Simulation summary

CaMgPt [No. 189] by DFT-r2SCAN → average net Bader charge per Ca atom 1.35 e, average net Bader charge per Mg atom 1.42 e, average net Bader charge per Pt atom -2.77 e
NdCuS₂ [No. 14] by DFT-r2SCAN → ratio of bulk to shear moduli (K/G) 1.91, speed of longitudinal sound waves 4.92 km s⁻¹, transverse sound velocity 2.73 km s⁻¹, Debye velocity 3.04 km s⁻¹, T_Debye 334 K, κL,min 0.79 W m⁻¹ K⁻¹
RaCeBr4 [C2/c] by r2SCAN+U → Ce–Br nearest-neighbor distance 3.15 Å, Ra–Br nearest-neighbor distance 3.40 Å
CaTiSb(PO4)3 [R3c] by DFT-r2SCAN → cell volume per atom 13.6 Å³/atom
Sc2Ti2CSb2 [I4/mmm] by DFT-r2SCAN → bandgap calculated with spin–orbit coupling (SOC) 0.00 eV
Co₂Ni₅Pt₂ [No. 12] by DFT-r2SCAN → cell volume per atom 11.8 Å³/atom
ZrVF6 [Fm-3m] by GW (G0W0 from r2SCAN) → calculated Eg^dir 4.01 eV, bandgap calculated with spin–orbit coupling (SOC) 3.94 eV, Z_VBM 0.63, QP weight at the CBM 0.71
Sc₄IrBi [No. 11] by DFT-r2SCAN → ΔEf -0.69 eV per atom
Y₂AuSn₃ [No. 69] by DFT-r2SCAN → ρ × λ (worst axis) 35.0 ×10⁻¹⁶ Ω m²
CoNi [No. 141] by DFT-r2SCAN → unscreened free-carrier plasma energy ħω_p 7.13 eV, lowest plasmon energy ħω_pl 11.85 eV, −Re(ε)/Im(ε) at a wavelength of 633 nm 0.36, αs (opaque sample) 29 %, daylight transmittance of a 10 nm film 17 %, width of the hyperbolic region 0.00 eV
Mg₃Co₂In₇ [No. 15] by DFT-r2SCAN → ΔEf -0.05 eV per atom
Y₃RhIr₂In₃ [No. 189] by DFT-r2SCAN → average interband ε₂ between 800 and 2500 nm 44
AgAlSbS₄ [No. 74] by DFT-r2SCAN → unscreened plasma frequency 2.36 eV, root-mean-square Fermi velocity 3.83 ×10⁵ m/s, electrical resistivity times electron MFP 35.8 ×10⁻¹⁶ Ω m², minimum plasma frequency 1.94 eV, highest plasma frequency ωp in any direction 2.73 eV, product of bulk resistivity and mean free path (ρ0λ) along the optimal axis 29.6 ×10⁻¹⁶ Ω m²
TlInF₃ [No. 139] by DFT-r2SCAN → energy above the ground-state hull 0.0 meV atom⁻¹, cohesive energy 3.74 eV per atom, density 6.72 g cm⁻³, SOC-corrected formation energy -2.275 eV per atom
CaAg₂GeS₄ [No. 23] by DFT-r2SCAN → ΔEf -0.82 eV per atom
Zn₂V₃O₈ [No. 1] by r2SCAN+U → stiffness coefficient c24 -5.1 GPa, stiffness coefficient c25 9.8 GPa, stiffness coefficient c26 15.4 GPa, stiffness coefficient c34 27.6 GPa, stiffness coefficient c35 -14.4 GPa, stiffness coefficient c36 5.7 GPa
Ti5PtSb3 [P63/mcm], 121Sb Mössbauer spectrum by DFT-r2SCAN → δ(Sb) relative to InSb 1.74 mm/s, e²qQ for Sb -1.98 mm/s, Sb-site Vzz 4.52 ×10²¹ V/m², antimony electric field gradient (EFG) asymmetry parameter 0.32
Co₄GeAs₃ [No. 6] by DFT-r2SCAN → Co–As nearest-neighbor distance 2.27 Å, Co–Ge nearest-neighbor distance 2.32 Å
ScNbH4 [P4/mmm] by DFT-r2SCAN → unscreened plasma frequency 2.74 eV, root-mean-square Fermi velocity 2.83 ×10⁵ m/s, electrical resistivity times electron MFP 22.0 ×10⁻¹⁶ Ω m², minimum plasma frequency 2.07 eV, highest plasma frequency ωp in any direction 3.03 eV, product of bulk resistivity and mean free path (ρ0λ) along the optimal axis 18.8 ×10⁻¹⁶ Ω m²
Sc8Te [P-62m] by DFT-r2SCAN → average volume of scandium atoms by Bader partitioning 23.0 Å³, average volume of tellurium atoms by Bader partitioning 36.0 Å³
CsYTe₃O₈ [No. 148] by DFT-HSE06 → calculated bandgap energy 4.67 eV
KNaTl2Br8 [I-4] by r2SCAN+rVV10 → centroid of the occupied Br 4p PDOS (E_VBM = 0) -1.18 eV
C₇H₄EuO₅P [No. 33] by r2SCAN+rVV10 → energy above the ground-state hull 197 meV atom⁻¹, cohesive energy 5.67 eV per atom, density 2.92 g cm⁻³
Ca2MnInO5 [P21] by r2SCAN+U → ΔEf -2.52 eV per atom